Calculated properties

bare W(110), reaction Hf(NMe2)4 → Hf(NMe2)3* + NMe2* (Hf(NMe2)4 = tetrakis(dimethylamido)hafnium) at a full inhibitor layer of acetylacetone (enol) (bound by Hacac → C5H7O2* + ½ H2; 2.7 per nm²), 1.48 nm² cell, gas at 10 Pa
functional: transition-state theory on rev-vdW-DF2//r²SCAN+rVV10
remark: not checked against measurements; an unconfirmed saddle; the inhibitors move aside, over an unknown barrier; the product can fall back, so it assumes a further step that takes 1 s; with estimated vibrations
log10 of the net rate per site in s⁻¹, ignoring competing reactions (150 °C): -24.5
log10 of the net rate per site in s⁻¹, ignoring competing reactions (250 °C): -21.2
log10 of the net rate per site in s⁻¹, ignoring competing reactions (350 °C): -19.9

a-Ta2O5 with a surface OH coverage of 4.7 per nm², reaction O-H* + HfCp2Me2 → O-Hf(C5H5)Me2* + CpH (HfCp2Me2 = bis(cyclopentadienyl)dimethylhafnium), 1.27 nm² cell, gas at 10 Pa
functional: transition-state theory on ωB97M-V//r²SCAN+rVV10
remark: r2SCAN+rVV10 missed its lab check on sticking probabilities; one patch of a glass that a learned potential made; the slab has a lower form; with estimated vibrations
log10 of the net rate per site in s⁻¹, ignoring competing reactions (150 °C): -5.8
log10 of the net rate per site in s⁻¹, ignoring competing reactions (250 °C): -4.0
log10 of the net rate per site in s⁻¹, ignoring competing reactions (350 °C): -3.7
log10 of the net rate per site in s⁻¹, ignoring competing reactions (450 °C): -3.5

a-SiO2 with a surface OH coverage of 4.1 per nm², reaction O-[C4H12NSi]* + HfCp2Cl2 → O-Hf(C5H5)2Cl* + [C4H12NSi]Cl (HfCp2Cl2 = dichlorobis(cyclopentadienyl)hafnium) at a full inhibitor layer of bis(dimethylamino)dimethylsilane (bound by SiMe2(NMe2)2 + H* → SiC4H12N* + C2H7N; 2.1 per nm²), 1.45 nm² cell, gas at 10 Pa
functional: transition-state theory on ωB97M-V//r²SCAN+rVV10
remark: not checked against measurements; a higher saddle may lie on the way; one patch of a glass that a learned potential made; the slab has a lower form; with estimated vibrations
log10 of the net rate per site in s⁻¹, ignoring competing reactions (150 °C): -28.0
log10 of the net rate per site in s⁻¹, ignoring competing reactions (250 °C): -23.2
log10 of the net rate per site in s⁻¹, ignoring competing reactions (350 °C): -20.0

clean (0001) surface of ruthenium, reaction Ru(dmpd)2 → C14H21Ru* + H* (by C-H scission; Ru(dmpd)2 = bis(2,4-dimethylpentadienyl)ruthenium) at a full inhibitor layer of aniline (bound by aniline → C6H6N* + ½ H2; 1.9 per nm²), less one molecule per cell,, 1.57 nm² cell, gas at 10 Pa
functional: transition-state theory on optB88-vdW//r²SCAN+rVV10
remark: not checked against measurements; with estimated vibrations
log10 of the net rate per site in s⁻¹, ignoring competing reactions (150 °C): 4.2
log10 of the net rate per site in s⁻¹, ignoring competing reactions (250 °C): 4.1
log10 of the net rate per site in s⁻¹, ignoring competing reactions (350 °C): 4.1

a-HfO2 with a surface OH coverage of 6.7 per nm², reaction O-H* + Hf(MeCp)2Me(OMe) → O-Hf(MeCp)2Me* + MeOH (Hf(MeCp)2Me(OMe) = methoxo(methyl)bis(methylcyclopentadienyl)hafnium) at a full inhibitor layer of acetic acid (bound by AcOH + OH* → C2H3O2* + H2O; 6.7 per nm²), less one molecule per cell,, 1.19 nm² cell, gas at 10 Pa
functional: transition-state theory on optB88-vdW//r²SCAN+rVV10
remark: not checked against measurements; a surface atom is drawn up, over an unknown barrier; an unconfirmed saddle; one patch of a glass that a learned potential made; other bonds change too; with estimated vibrations
log10 of the net rate per site in s⁻¹, ignoring competing reactions (150 °C): -9.6
log10 of the net rate per site in s⁻¹, ignoring competing reactions (250 °C): -8.6
log10 of the net rate per site in s⁻¹, ignoring competing reactions (350 °C): -7.9

bare (110) face of NiAl, reaction Hf(NMe2)4 → Hf(NMe2)3* + NMe2* (Hf(NMe2)4 = tetrakis(dimethylamido)hafnium) at a full inhibitor layer of aniline (bound by aniline → C6H6N* + ½ H2; 4.3 per nm²), 0.92 nm² cell, gas at 10 Pa
functional: transition-state theory on optB88-vdW//r²SCAN+rVV10
remark: not checked against measurements; from a constrained structure, not a true saddle; its electronic state is in doubt; the final products' energy is unknown; the inhibitors move aside, over an unknown barrier; with estimated vibrations
log10 of the net rate per site in s⁻¹, ignoring competing reactions (150 °C): -53.8
log10 of the net rate per site in s⁻¹, ignoring competing reactions (250 °C): -44.8
log10 of the net rate per site in s⁻¹, ignoring competing reactions (350 °C): -38.7

a-TiO2 with a surface OH coverage of 4.1 per nm², reaction O-H* + HfCl4 → O-HfCl3* + HCl at a full inhibitor layer of butylphosphonic acid (bound by BuPO3H2 + OH* → PC4H10O3* + H2O; 3.4 per nm²), less one molecule per cell,, 1.46 nm² cell, gas at 10 Pa
functional: transition-state theory on HSE06-D3(BJ)//r²SCAN+rVV10
remark: not checked against measurements; from a constrained structure, not a true saddle; one patch of a glass that a learned potential made; the products lie above the transition state; the reference layer relaxed to a lower form; with estimated vibrations
log10 of the net rate per site in s⁻¹, ignoring competing reactions (150 °C): -14.2
log10 of the net rate per site in s⁻¹, ignoring competing reactions (250 °C): -8.6
log10 of the net rate per site in s⁻¹, ignoring competing reactions (350 °C): -6.3

a-Al2O3 with a surface OH coverage of 7.2 per nm², reaction C6H4N3* + H* → benzotriazole at a full inhibitor layer of benzotriazole (bound by benzotriazole + OH* → C6H4N3* + H2O; 3.6 per nm²), 1.11 nm² cell
functional: transition-state theory on HSE06-D3(BJ)//r²SCAN+rVV10
remark: r2SCAN+rVV10 missed its lab check on layers' densities and losses; one patch of a glass that a learned potential made; other bonds change too; the loss may only thin the layer; the slab has a lower form
log10 of the net rate per site in s⁻¹, ignoring competing reactions (150 °C): -0.9
log10 of the net rate per site in s⁻¹, ignoring competing reactions (250 °C): 2.7
log10 of the net rate per site in s⁻¹, ignoring competing reactions (350 °C): 5.0
log10 of the net rate per site in s⁻¹, ignoring competing reactions (450 °C): 6.7

amorphous Si3N4 surface with 4.3 NH2 nm⁻² and 4.3 NH nm⁻², reaction [CHO2]* + HfCl4 → Cl* + [CHO2]HfCl3 at a full inhibitor layer of HCOOH (bound by HCOOH + NH2* → CHO2* + NH3; 4.3 per nm²), less one molecule per cell,, 1.16 nm² cell, gas at 10 Pa
functional: transition-state theory on optB88-vdW//r²SCAN+rVV10
remark: not checked against measurements; an unconfirmed saddle; its edge-sharing tetrahedra may be unusually reactive; one patch of a glass that a learned potential made; the slab has a lower form; with estimated vibrations
log10 of the net rate per site in s⁻¹, ignoring competing reactions (150 °C): -3.4
log10 of the net rate per site in s⁻¹, ignoring competing reactions (250 °C): 0.3
log10 of the net rate per site in s⁻¹, ignoring competing reactions (350 °C): 1.1

clean (111) surface of copper, reaction HfCp(NMe2)3 → C11H22HfN3* + H* (by C-H scission; HfCp(NMe2)3 = (cyclopentadienyl)tris(dimethylamido)hafnium) at a full inhibitor layer of pyrrole (bound by pyrrole → C4H4N* + ½ H2; 4.0 per nm²), 1.48 nm² cell, gas at 10 Pa
functional: transition-state theory on rev-vdW-DF2//r²SCAN+rVV10
remark: not checked against measurements; a product has no bond to the surface, and might desorb; an unconfirmed saddle; assumes that the H is carried off; the inhibitors move aside, over an unknown barrier; with estimated vibrations
log10 of the net rate per site in s⁻¹, ignoring competing reactions (150 °C): -5.3
log10 of the net rate per site in s⁻¹, ignoring competing reactions (250 °C): -4.8
log10 of the net rate per site in s⁻¹, ignoring competing reactions (350 °C): -4.4

amorphous MoO3 with 4.1 OH per nm² (a model of molybdenum's native oxide), reaction O-H* + HfCl4 → O-HfCl3* + HCl at a full inhibitor layer of 3-hexyne (bound by hexyne + H* → C6H11*; 2.7 per nm²), less one molecule per cell,, 1.46 nm² cell, gas at 10 Pa
functional: transition-state theory on optB88-vdW//r²SCAN+rVV10
remark: not checked against measurements; a surface atom is drawn up, over an unknown barrier; from a constrained structure, not a true saddle; one patch of a glass that a learned potential made; the products lie above the transition state; with estimated vibrations
log10 of the net rate per site in s⁻¹, ignoring competing reactions (150 °C): 4.1
log10 of the net rate per site in s⁻¹, ignoring competing reactions (250 °C): 4.0
log10 of the net rate per site in s⁻¹, ignoring competing reactions (350 °C): 3.9

bare TiN(100), reaction [CH3O]* + Mo(PhEt)2 → [CH3O]Mo(PhEt)* + PhEt (Mo(PhEt)2 = bis(ethylbenzene)molybdenum) at a full inhibitor layer of trimethoxy(propyl)silane (bound by Si(nPr)(OMe)3 → SiC5H13O2* + CH3O*; 1.7 per nm²), less one molecule per cell,, 1.78 nm² cell, gas at 10 Pa
functional: transition-state theory on r²SCAN+rVV10
remark: not checked against measurements; from a constrained structure, not a true saddle; its electronic state is in doubt; with estimated vibrations
log10 of the net rate per site in s⁻¹, ignoring competing reactions (150 °C): -20.2
log10 of the net rate per site in s⁻¹, ignoring competing reactions (250 °C): -16.7
log10 of the net rate per site in s⁻¹, ignoring competing reactions (350 °C): -14.2

bare Pt(111), reaction MoO2Cl2 → MoO2Cl* + Cl* at a full inhibitor layer of ethanol (bound by EtOH → C2H5O* + ½ H2; 4.2 per nm²), less one molecule per cell,, 1.67 nm² cell, gas at 10 Pa
functional: transition-state theory on r²SCAN+rVV10
remark: not checked against measurements; a lower path may exist; from a constrained structure, not a true saddle; the product can fall back, so it assumes a further step that takes 1 s; the top may be a constrained point on the way into the layer; with estimated vibrations
log10 of the net rate per site in s⁻¹, ignoring competing reactions (250 °C): -1.0
log10 of the net rate per site in s⁻¹, ignoring competing reactions (400 °C): -3.7
log10 of the net rate per site in s⁻¹, ignoring competing reactions (550 °C): -5.3

clean (0001) surface of cobalt, reaction MoCp2H2 → C10H11Mo* + H* (by C-H scission; MoCp2H2 = bis(cyclopentadienyl)dihydridomolybdenum), 0.84 nm² cell, gas at 10 Pa
functional: transition-state theory on r²SCAN+rVV10
remark: this method missed its lab check on sticking probabilities; a higher saddle may lie on the way; assumes that the H is carried off; crowded by its periodic images; the adsorbed molecule has a nearly broken bond; with estimated vibrations
log10 of the net rate per site in s⁻¹, ignoring competing reactions (150 °C): 4.2
log10 of the net rate per site in s⁻¹, ignoring competing reactions (250 °C): 4.2
log10 of the net rate per site in s⁻¹, ignoring competing reactions (350 °C): 4.1
log10 of the net rate per site in s⁻¹, ignoring competing reactions (450 °C): 4.1

Si(100)-(2×1), with one H on each dimer atom, reaction SiHCl3 → SiHCl2* + Cl* (opening one of the surface's Si-Si bonds), 1.18 nm² cell, gas at 10 Pa
functional: transition-state theory on optB88-vdW//r²SCAN+rVV10
remark: r2SCAN+rVV10 missed its lab check on sticking probabilities; a lower path may exist; with estimated vibrations
log10 of the net rate per site in s⁻¹, ignoring competing reactions (150 °C): -22.9
log10 of the net rate per site in s⁻¹, ignoring competing reactions (250 °C): -18.4
log10 of the net rate per site in s⁻¹, ignoring competing reactions (350 °C): -15.4
log10 of the net rate per site in s⁻¹, ignoring competing reactions (450 °C): -13.1

native copper oxide modeled as Cu2O(100) with 5.6 bridging OH nm⁻², reaction C2H3O2* + H2 → AcOH + H* at a full inhibitor layer of acetic acid (bound by AcOH + OH* → C2H3O2* + H2O; 5.6 per nm²), 1.43 nm² cell, gas at 10 Pa
functional: transition-state theory on HSE06-D3(BJ)//r²SCAN+rVV10
remark: r2SCAN+rVV10 missed its lab check on layers' densities and losses; a lower path may exist; the reference surface relaxed to a lower form
log10 of the net rate per site in s⁻¹, ignoring competing reactions (150 °C): -7.0
log10 of the net rate per site in s⁻¹, ignoring competing reactions (250 °C): -5.2
log10 of the net rate per site in s⁻¹, ignoring competing reactions (350 °C): -4.0
log10 of the net rate per site in s⁻¹, ignoring competing reactions (450 °C): -3.1

clean (110) surface of molybdenum, reaction MoCl5 → MoCl4* + Cl* at a full inhibitor layer of 3-hexyne (bound by hexyne → C6H9* + ½ H2; 3.3 per nm²), 1.54 nm² cell, gas at 10 Pa
functional: transition-state theory on optB88-vdW//r²SCAN+rVV10
remark: not checked against measurements; a product has no bond to the surface, and might desorb; each molecule is taken to wait as the bound ion; from a constrained structure, not a true saddle; the adsorbed precursor is ionized, so this holds only at about one per cell; the product can fall back, so it assumes a further step that takes 1 s; the top may be a constrained point on the way into the layer; with estimated vibrations
log10 of the net rate per site in s⁻¹, ignoring competing reactions (250 °C): 2.7
log10 of the net rate per site in s⁻¹, ignoring competing reactions (400 °C): -0.5
log10 of the net rate per site in s⁻¹, ignoring competing reactions (550 °C): -3.0

hydroxylated monoclinic ZrO2(-111), with 4.5 bridging OH per nm², reaction O-H* + Hf(NMe2)4 → O-Hf(NMe2)3* + HNMe2 (Hf(NMe2)4 = tetrakis(dimethylamido)hafnium) at a full inhibitor layer of butanethiol (bound by BuSH + OH* → C4H9S* + H2O; 3.0 per nm²), 1.33 nm² cell, gas at 10 Pa
functional: transition-state theory on ωB97M-V//r²SCAN+rVV10
remark: not checked against measurements; with estimated vibrations
log10 of the net rate per site in s⁻¹, ignoring competing reactions (150 °C): -9.9
log10 of the net rate per site in s⁻¹, ignoring competing reactions (250 °C): -9.6
log10 of the net rate per site in s⁻¹, ignoring competing reactions (350 °C): -9.3

2×1 reconstruction of the Si0.5Ge0.5 (100) surface terminated with one chlorine per dimerized atom, reaction Cl* + SiH3Me → H* + SiH2MeCl (SiH3Me = methylsilane), 1.22 nm² cell, gas at 10 Pa
functional: transition-state theory on HSE06-D3(BJ)//r²SCAN+rVV10
remark: r2SCAN+rVV10 missed its lab check on sticking probabilities; one random arrangement of the alloy
log10 of the net rate per site in s⁻¹, ignoring competing reactions (150 °C): -11.1
log10 of the net rate per site in s⁻¹, ignoring competing reactions (250 °C): -8.8
log10 of the net rate per site in s⁻¹, ignoring competing reactions (350 °C): -7.2
log10 of the net rate per site in s⁻¹, ignoring competing reactions (450 °C): -6.1